* gaseous CoCp(CO)2, 10 Pa in N$_{2}$ diluent (100 Pa): unimolecular rate theory on r²SCAN-D4//PBE0-D3(BJ) (remark: the same calculation in ωB97M-V missed its lab check on main-group rates; the fastest channel needs a change of spin, so may be far slower) common logarithm of the upper bound to the total one-step unimolecular thermal decomposition rate in s⁻¹ at 100 °C -8.3, common logarithm of the upper bound to the total one-step unimolecular thermal decomposition rate in s⁻¹ at 200 °C -2.6, common logarithm of the upper bound to the total one-step unimolecular thermal decomposition rate in s⁻¹ at 300 °C 1.0, common logarithm of the upper bound to the total one-step unimolecular thermal decomposition rate in s⁻¹ at 400 °C 3.4, lower bound on the temperature at which the total one-step unimolecular decomposition rate reaches 0.01 s⁻¹ 215 °C
* gaseous SiF2I2, 10 Pa in N$_{2}$ diluent (100 Pa): unimolecular rate theory on ωB97M-V//PBE0-D3(BJ) (remark: this method missed its lab check on main-group rates) common logarithm of the upper bound to the total one-step unimolecular thermal decomposition rate in s⁻¹ at 100 °C -26.0, common logarithm of the upper bound to the total one-step unimolecular thermal decomposition rate in s⁻¹ at 200 °C -17.5, common logarithm of the upper bound to the total one-step unimolecular thermal decomposition rate in s⁻¹ at 300 °C -12.1, common logarithm of the upper bound to the total one-step unimolecular thermal decomposition rate in s⁻¹ at 400 °C -8.4, lower bound on the temperature at which the total one-step unimolecular decomposition rate reaches 0.01 s⁻¹ 710 °C
* gaseous CH2CHCHCHCCH, 10 Pa in N$_{2}$ diluent (100 Pa): unimolecular rate theory on CCSD(T)//PBE0-D3(BJ) (remark: the same calculation in ωB97M-V missed its lab check on main-group rates; faster routes may be missing) common logarithm of the upper bound to the total one-step unimolecular thermal decomposition rate in s⁻¹ at 100 °C -39.9, common logarithm of the upper bound to the total one-step unimolecular thermal decomposition rate in s⁻¹ at 200 °C -27.9, common logarithm of the upper bound to the total one-step unimolecular thermal decomposition rate in s⁻¹ at 300 °C -20.0, common logarithm of the upper bound to the total one-step unimolecular thermal decomposition rate in s⁻¹ at 400 °C -14.4
* gaseous C2H4, 10 Pa in N$_{2}$ diluent (100 Pa): unimolecular rate theory on r²SCAN-D4//PBE0-D3(BJ) (remark: the same calculation in ωB97M-V missed its lab check on main-group rates; faster routes may be missing) common logarithm of the upper bound to the total one-step unimolecular thermal decomposition rate in s⁻¹ at 100 °C -45.9, common logarithm of the upper bound to the total one-step unimolecular thermal decomposition rate in s⁻¹ at 200 °C -33.1, common logarithm of the upper bound to the total one-step unimolecular thermal decomposition rate in s⁻¹ at 300 °C -24.9, common logarithm of the upper bound to the total one-step unimolecular thermal decomposition rate in s⁻¹ at 400 °C -19.1